Calculated properties

amorphous InGaZnO4, Zn atom (bonded to 5 O; 2.66 Å from the defect) at interstitial H (charge +1; as a hydroxyl; nearest metals Ga at 2.5 Å, Zn at 2.6 Å, Zn at 2.7 Å, In at 2.7 Å and Zn at 3.1 Å) / r²SCAN (remark: such values missed their lab check; a learned potential made the glass) / ⁶⁷Zn quadrupole coupling C_Q (eQV_zz/h) 13.5 MHz / electric field gradient asymmetry parameter 0.34
B2 YAu (Pm-3m), r2SCAN structure / PBEsol + Boltzmann transport with a constant relaxation time (remark: the same calculation in r2SCAN missed its lab check on Hall coefficients for a constant mean free path) / ordinary low-field Hall coefficient RH at 295 K (negative for electrons) 0.864 ×10⁻¹⁰ m³/C
breakdown of CH3CH(CH3)NCCHNC(CH3)CH3 already adsorbed on Co/Si-terminated CoSi(100) into CH3CH(CH3)NCCHN* and CH3CCH3* / harmonic transition-state theory on r2SCAN+rVV10//rev-vdW-DF2 (remark: the same calculation in rev-vdW-DF2 missed its lab check on barriers; the slab's lower magnetic state isn't used) / log10 of the forward rate coefficient in s⁻¹ at 200 °C -1.4 / log10 of the forward rate coefficient in s⁻¹ at 300 °C 1.3 / log10 of the forward rate coefficient in s⁻¹ at 400 °C 3.2 / log10(k_rev/s⁻¹) at 300 °C, per site at unit coverages 0.3 / log10 of the reactive sticking coefficient at 300 °C 0.0
CCHCHCC* fragmentation step giving CHCC* + CHC* on an Ru(10-15) slab / optB88-vdW//rev-vdW-DF2 (remark: not checked against measurements) / reaction energy with each species adsorbed separately 0.00 eV
perovskite BaZrO3 with 4 Ca for Ba in 8 formula units, one quasi-random cell, stress-free, space group Pm, pseudocubic axes a ≤ b ≤ c / LDA (remark: not checked against measurements) / a-axis lattice constant 4.058 angstrom / lattice constant b 4.060 angstrom / length of lattice vector c 4.069 angstrom / V_cell/Z 67.04 Å³
Hf0.5Zr0.5O2 in the polar orthorhombic Pca2_1 structure with Al replacing 6.25% and Si replacing 3.12% of the cations, charge-balanced by vacancies on 1.56% of the O sites, relaxed lattice parameters and positions (zero stress), one Zr15Hf14Al2SiO63 SQS, no configurational averaging / r2SCAN+rVV10 (remark: the polar phase is strongly distorted) / unit-cell volume per cation site 33.02 Å³ / mean polar off-site displacement of the anion sublattice from fluorite 0.195 angstrom
Al(OiPr)3 adsorbed on bare Cu(111), coverage 0.67 per nm², intact / r2SCAN+rVV10 / closest bonding distance of adsorbate Al to surface Cu 2.39 angstrom / closest bonding distance of adsorbate O to surface Cu 2.09 angstrom / largest Δd(Al-O) on adsorption 0.113 angstrom / largest Δd(C-O) on adsorption 0.028 angstrom / largest Δd(C-H) on adsorption 0.017 angstrom
gas-phase reaction e + RuCl3Br → RuCl2Br + Cl⁺ + 2e / ωB97M-V//ωB97X-D3(BJ) (remark: not checked against measurements; a ground state's spin is unsure) / thermodynamic threshold energy at 0 K 15.36 eV
bare (0001)-oriented β-Si3N4 surface, band of the C-H stretch of CH2 bonded to C and N (the 3rd highest in wavenumber of 3 such; one mode per cell) at the reacting site after the step Hf(NEtMe)4 → Hf(NEtMe)3* + NEtMe*, slab model with a cell area of 1.5 nm² / GGA-PBEsol (remark: not checked against measurements; the product may have lower forms) / per-cell infrared absorption intensity for light polarized normal to the surface 5.5 km/mol
(111) twin in C54-TiSi2, axes labelled so that a < b < c / r2SCAN + Landauer transport (remark: this method missed its lab check on pure metals' clean boundaries) / specific resistance 1.63 fΩ m² / mean electron reflection probability 51.0 % / G/A (Landauer) 0.3136 ×10¹⁵ S/m²
NiAl (Pm-3m), antimony replacing aluminum / PBEsol + defect scattering theory (remark: not checked against measurements) / residual resistivity per atomic percent in the dilute limit 1.85 μΩ cm per at.%
amorphous In-Zn oxide (In:Zn = 1:3), O atom (neighbours Zn at 1.95 Å (which has 4 O), Zn at 1.97 Å (4 O), In at 2.17 Å (6 O), In at 2.19 Å (5 O); 2.5 Å from the defect) at interstitial H (charge -1; as H on metal; nearest metals Zn at 1.8 Å, Zn at 1.9 Å, In at 2.1 Å, Zn at 2.9 Å and Zn at 3.0 Å) / r2SCAN ΔSCF (remark: not checked against measurements; a learned potential made the glass; usually not the lowest form at this charge; without the cell's charged background, about 0.2 eV higher per unit of positive charge) / O 1s core-level shift (CLS) from the mean O binding energy in the pristine film -0.37 eV
a free-standing (111) film of 5 cation layers cut from polar orthorhombic (Pca21) Hf0.5Zr0.5O2, polar axis c, Hf and Zr in alternate planes, with 3 NH3 taken up on each face per 45 Å² cell / r2SCAN+rVV10 (remark: not checked against measurements) / average M–O_4c bond length on the positive polar face 2.20 angstrom / average net atomic charge (Bader) of oxygen with 4 cation neighbors at the polarization's positive face -1.36 e
polar o-phase (Pca21) ZrO2 (100) film with 8 layers of metal ions and vacuum on both sides, c-axis polarization, 2 H2O added to each side of the slab, in-plane cell area 26 Å² / PBEsol on r2SCAN+rVV10 geometries (remark: not checked against measurements) / energy with respect to the bulk monoclinic (P21/c) phase and isolated H2O at 0 K 13.7 meV per cation / total energy of the corresponding bulk phase relative to the bulk m-phase (P21/c) 52.3 meV per cation
hydrogenated amorphous carbon (a-C:H, 36 at.% H, C96H54 cell), reaction C=C + HF → C(F)-CH of one molecule with one C=C bond, at one 1.35 Å bond picked for a low transition state, with the attacked C bonded to 3 C, and the double bond's other C to 3 C at angles of 109° and 115° to the bond, at the transition state / r2SCAN+rVV10 (remark: the glass is a bond-switching model) / net atomic charge on the attacked C (Bader) 0.01 e / Bader charge of the double bond's other C -0.04 e / net Bader charge on the reacting molecule's F -0.79 e / partial charge (Bader) on the transferred H 0.18 e
monoclinic P21/c HfO2 with 6.25% cation-site Mg doping and 3.12% of O sites vacant for charge compensation, relaxed lattice parameters and positions (zero stress), one Hf30Mg2O62 SQS, no configurational averaging / r2SCAN+rVV10 / mean Bader charge on Mg atoms 1.77 e / mean Bader charge on Hf atoms 2.72 e / mean Bader charge on O atoms -1.37 e
Si0.5Ge0.5(100) 2×1 with a single Cl bonded to each dimer atom, etch step (*Si)SiCl3 + *Ge-Cl → *Si-*Ge + SiCl4(g), where the two that stay were already bonded before the step (SiCl4 leaving, with a neighbour's Cl; once the site has reacted with 2 HCl), in-plane supercell area: 1.22 nm2 / r2SCAN+rVV10 (remark: this method missed its lab check on desorption; includes the strain of a crowded layer; one random arrangement of the alloy) / ΔE_rxn (to separated products) 0.53 eV / product desorption energy 0.23 eV
reaction 2 Ni(acac)2(g) + 1/2 Si2Cl6(g) + 31/2 H2(g) → Ni2Si(s) + 10 C2H4(g) + 3 HCl(g) + 8 H2O(g), acac: acetylacetonate / r2SCAN+rVV10//rev-vdW-DF2 (remark: this method missed its lab check, putting depositions too far uphill) / reaction energy without zero-point or thermal corrections 2.01 eV / free energy change of the reaction at 200 °C, 1 bar of each gas -0.56 eV / free energy change of the reaction at 300 °C, 1 bar of each gas -1.44 eV / free energy change of the reaction at 400 °C, 1 bar of each gas -2.25 eV
chlorine adatom layer on the CoSi2(110) surface exposing both cobalt and silicon, periodic surface cell of 1.21 square nanometres / RPBE//rev-vdW-DF2 (remark: not checked against measurements; lies above a mixture of thinner and denser layers in rev-vdW-DF2) / average formation energy per adsorbate at a coverage of 12.4 nm⁻², relative to gas-phase Cl2 -0.80 eV
amorphous In-Ga oxide (In:Ga = 3:1), In atom (bonded to 5 O and 1 H; to 5 O without the defect; 1.92 Å from the defect) at interstitial H (charge -1; as H on metal; nearest metals In at 1.8 Å, In at 1.9 Å, Ga at 2.8 Å, Ga at 3.2 Å and In at 3.5 Å) / r²SCAN (remark: not checked against measurements; a learned potential made the glass; usually not the lowest form at this charge; without the cell's charged background, about 0.2 eV higher per unit of positive charge; with the core hole its sign may differ) / initial-state In 1s core-level shift (CLS) from the mean In binding energy in the defect-free film 0.13 eV / initial-state In 1s core-level binding energy shift relative to the same atom in the defect-free structure -0.11 eV
Ni5Al3 (Cmmm), nickel antisite on the aluminum site, Wyckoff multiplicity 4, site symmetry m2m, a < b / RPBE + dilute-defect thermodynamics (remark: not checked against measurements) / E_f^eff (300 °C, stoichiometric) 0.92 eV / apparent defect formation energy at 300 °C, 0.2 at.% excess Al 1.34 eV / apparent defect formation energy at 300 °C, 0.2 at.% excess Ni 0.51 eV
formation of H2 and GeF(OH)(GeH3)2 from HF and GeH(OH)(GeH3)2 in aqueous solution, pure water as a continuum only, non-dissociated solutes at 1 mol/L / r2SCAN-D4/SMD//B3LYP-D4 (remark: checked against only a few measurements; the continuum hydrates HF too weakly) / free energy of reaction ΔGr (T = 25 °C) -57.4 kJ/mol
formation of the Br⁺ fragment ion from gaseous BCl2Br⁺ by neutral loss of BCl2 / ωB97M-V//ωB97X-D3(BJ) (remark: not checked against measurements) / dissociation energy at 0 K 5.21 eV
layered hexagonal (held flat) Al0.75Sc0.25N with Y on 16.7% of the cation sites, clamped to the wurtzite phase's (0001) plane at +1% biaxial strain, one quasi-random Al28Sc12Y8N48 cell / r²SCAN (remark: not checked against measurements) / relative energy (wurtzite film = 0) 194.8 meV per formula unit
amorphous SiO2 with 1.4 × 10¹⁴ free OH groups/cm², etch step (*O)SiF3 + HF(g) + H2O(g) → *OH + H2O(g) + SiF4(g) (HF breaking the last Si-O back bond, with H2O as the proton's relay; once the site has reacted with 2 HF), initial d(Si-F) = 1.56, 1.57, 1.58 Å and d(Si-O) = 1.59 Å at the reacting Si, 1.59 Å bond broken, cell area 1.45 nm² / HSE06-D3(BJ)//r2SCAN+rVV10 (remark: r2SCAN+rVV10 missed its lab check on barriers; a higher saddle may lie on the way; one patch of a glass that a learned potential made; one site of one small amorphous model; the saddle covers only a later part of the step; the saddle covers only part of the step; the surface is metastable, as it has a lower form) / transition-state energy relative to the adsorbed products 0.51 eV
substitutional Co on the Ir site at the Σ3 (112)[1-10] symmetric tilt grain boundary of CsCl-type IrAl, solute at the Ir site with the most free volume, 1 atom per 0.88 nm² / r²SCAN (remark: not checked against measurements) / segregation energy relative to a substitutional site in bulk IrAl (negative = favorable segregation) 0.81 eV
the gas-phase dissociative ionization e⁻ + FeF(CO)3 → FeF(CO)2 + CO⁺ + 2 e⁻ / B2GP-PLYP-D3(BJ)//ωB97X-D3(BJ) (remark: not checked against measurements; a ground state's spin is unsure; spin-contaminated) / thermodynamic threshold energy at 0 K 15.09 eV
monoclinic HfO2(001) slab supported on non-crystalline SiO2, Hf atom (bonded to 7 O at 2.00 to 2.22 Å; 2.6 Å from the defect's centre; 1.5 Å into the monoclinic HfO2 from the interface) at interstitial H (charge +1; 0.4 Å into the amorphous SiO2 from the interface) in a stack / HSE (remark: one small model of the interface) / ground-state intrinsic atomic orbital charge q_IAO of Hf 1.57 e
an adlayer of atomic F on W(110), 1.14 nm² cell / r2SCAN+rVV10//rev-vdW-DF2 / average formation energy per adsorbate at a coverage of 16.7 nm⁻², relative to gas-phase F2 -4.06 eV / average formation energy per adsorbate at a coverage of 17.6 nm⁻², relative to gas-phase F2 -4.02 eV / average formation energy per adsorbate at a coverage of 19.3 nm⁻², relative to gas-phase F2 -3.78 eV
S_Al at the (101)[010] symmetric tilt grain boundary in θ-CuAl2, solute concentration at the boundary of 1 atom/0.92 nm² / r²SCAN (remark: not checked against measurements; a lower structure of the clean boundary exists) / solute segregation energy to the energetically preferred site from a substitutional site in bulk CuAl2 (negative if bound) -0.46 eV
clean MgO(100) slab, surface Mg atom (bonded to 5 O, and to O of the adsorbate; 0.1 Å above the adsorbate-free surface's top heavy atom; one of 2 alike) beside intact adsorbed MoO2Cl2, adsorption density 0.71 nm⁻² / r2SCAN on r2SCAN+rVV10 geometries (remark: a bond of the surface opens) / ground-state Bader charge of Mg 1.68 e / net Bader charge of the core-ionized magnesium atom, core-hole charge included 2.29 e
amorphous InGaZnO_x (In/Ga/Zn molar ratio 1/2/1), O atom (bonded to 2 In and 2 Zn; 3.22 Å from the defect) at an O vacancy holding two H (charge +2; as one H on metal and a hydroxyl; the missing O was bonded to 1 In, 2 Ga and 1 Zn; nearest metals Zn at 1.8 Å, In at 2.0 Å, Ga at 2.4 Å, Ga at 2.8 Å and Ga at 3.2 Å) / r²SCAN (remark: such values missed their lab check; a learned potential made the glass; includes a lasting rearrangement of the glass; the sign means little, as η is near 1) / electric quadrupole coupling constant C_Q of the O-17 nucleus -2.18 MHz / electric field gradient asymmetry parameter 0.93